Calculated properties

The (010) facet of Pt5AgZn6 [Cmmm, No. 65] (12.0 Å thick) was studied in vdW-DF2 (remark: doubtful: it includes the strain energy of another functional's geometry), where its surface energy equals 0.70 J/m².
Within DFT (PBEsol), the (100) facet of Ni3B [Cmcm, No. 63] (6.8 Å thick) is found to have a surface energy of 2.94 J/m².
The (010) surface of Ba3Zn2P4 [C2/m] (6.5 Å film) was studied in r2SCAN+D3(BJ)-ATM, where its surface energy equals 0.91 J/m².
Within hybrid DFT (HSE06), the (001) facet of PtCuAl4 [C2/m, No. 12] (21.1 Å thick) (remark: doubtful: it includes the strain energy of another functional's geometry) is found to have a surface energy of 1.87 J/m².
The (110) facet of NbCuAl [I4mm, No. 107] (8.1 Å thick) was studied in DFT (r2SCAN), where its surface energy equals 1.96 J/m².
Within DFT (PBEsol), the (010) facet of CaYO4 [Cm, No. 8] (3.7 Å thick) is found to have a surface energy of 0.98 J/m².
Within DFT (r2SCAN), the (110) facet of LiLuNiGe [F-43m, No. 216] (6.5 Å thick) is found to have a surface energy of 1.04 J/m².
Within MEAM (force field), the (10-11) facet of PtCu6 [R-3m, No. 166] (3.5 Å thick) is found to have a surface energy of 1.18 J/m².
The (110) facet of Cu4Si [I4/m, No. 87] (11.9 Å thick) was studied in DFT-LDA, where its surface energy equals 2.47 J/m².
Within DFT (r2SCAN), the (110) surface of Y4ScS4 [I4/m] (11.9 Å film) is found to have a surface energy of 1.08 J/m².
The (100) surface of MgCu2SiS4 [I-42m] (8.1 Å film) was studied in hybrid DFT (HSE06), where its surface energy equals 1.00 J/m².
Within PET-OMat-S (machine-learned potential), the (010) facet of CrNiP [Pnma, No. 62] (5.2 Å thick) (remark: not the ground state) is found to have a surface energy of 1.83 J/m².
Within HISS+SOC, the (10-10) facet of ordered Ba2Si0.5Ge0.5 [R-3m, No. 166] (9.6 Å thick) (remark: doubtful: it includes the strain energy of another functional's geometry) is found to have a surface energy of 0.41 J/m².
Within DFT (r2SCAN), the (110) facet of Pt3Ni5 [P4/mmm, No. 123] (3.8 Å thick) is found to have a surface energy of 2.26 J/m².
Within BLYP, the (100) facet of LaPdAuGe2 [P4/nmm, No. 129] (8.8 Å thick) (remark: doubtful: it includes the strain energy of another functional's geometry) is found to have a surface energy of 0.55 J/m².
Within PET-OMat-S (machine-learned potential), the (100) facet of LaNiCuSi2 [P4/nmm, No. 129] (4.1 Å thick) is found to have a surface energy of 1.23 J/m².
Within optB88-vdW, the (100) facet of HfB [Cmcm, No. 63] (10.5 Å thick) (remark: doubtful: it includes the strain energy of another functional's geometry) is found to have a surface energy of 3.02 J/m².
Within PET-OMAD-S+D3(BJ) (machine-learned potential), the (11-20) facet of BaZnOS [P3m1, No. 156] (6.0 Å thick) is found to have a surface energy of 0.78 J/m².
Within hybrid DFT (HSE06), the (110) surface of Ti2ZnAl [P4/mmm] (9.9 Å film) (remark: doubtful: it includes the strain energy of another functional's geometry) is found to have a surface energy of 1.90 J/m².
The (110) facet of HfO2 [C2/m, No. 12] (8.9 Å thick) was studied in hybrid DFT (HSE06), where its surface energy equals 0.92 J/m².
The (100) facet of Ga2AlP3 [C2, No. 5] (5.8 Å thick) was studied in PET-OMat-S (machine-learned potential), where its surface energy equals 0.87 J/m².
The (100) facet of Mg2Ru2Sn [P4/mbm, No. 127] (13.2 Å thick) was studied in DFT (PBEsol), where its surface energy equals 1.65 J/m².
The (11-20) facet of In4AlN3P2 [R3m, No. 160] (5.5 Å thick) was studied in r2SCAN+rVV10, where its surface energy equals 0.83 J/m².
The (11-20) surface of Ti2PtNiAl2 [P-6m2] (6.5 Å film) was studied in HISS (remark: doubtful: it includes the strain energy of another functional's geometry), where its surface energy equals 2.23 J/m².